Calculated properties

## Hf₃MoRu₂(110) surface in P4/mmm, #123, t_film = 11.4 Å
r2SCAN results
surface energy: 2.52 J/m2

## CoO₈Cl₂ in R3̄, #148, two-dimensional structure, 1L
r2SCAN+rVV10 results
energy of formation: -0.18 eV/atom

## Ni₂Sn in P6₃/mmc, #194, Al_Ni (11-fold site), 1 in every 24 substituted
PBEsol results
substitution energy: 0.97 eV

## HfZrI₄Cl₂ in C2, #5
LDA results
remark: doubtful
density of states within about 0.4 eV of the Fermi level: 0.572 states/eV per atom

## In₄N₃P in Pm, #6, S_N (site 2 of 3), 1 in every 12 substituted
HSE06 results
substitution energy: -1.02 eV

## Zr₆RhBi₂ in P6̄2m, #189, Ge_Bi, 1 in every 6 substituted
HSE06 results
substitution energy: -0.61 eV

## Sc₄HfAl₂(101̄1) surface in R3̄m, #166, t_film = 4.1 Å
PBEsol results
surface energy: 1.60 J/m2

## In7GaAs5Sb3 in Pm, Se substituting for As (site 4 of 5), 1 in 10
r2SCAN results
remark: doubtful
substitution energy: 0.03 eV

## NbWMo₄(100) surface in Cmm2, #35, t_film = 9.5 Å
HSE06 results
density of states within about 0.2 eV of the Fermi level: 0.624 states/eV per atom

## CrClBr2 in C2/m
HLE17 results
hole mass (harmonic mean over directions): 2.070 m_e
largest spin moment on one atom: 3.312 μB

## A15 Nb3Pt in Pm-3n, Be substituting for Pt, 1 in 8
PBEsol results
density of states within about 0.4 eV of the Fermi level: 0.983 states/eV per atom

## RbB₂NbO₆ in Pmn2₁, #31, Mo_Nb, 1 in every 4 substituted
PBEsol results
remark: doubtful: two programs disagree under PBEsol
largest spin moment on one atom: 0.793 μB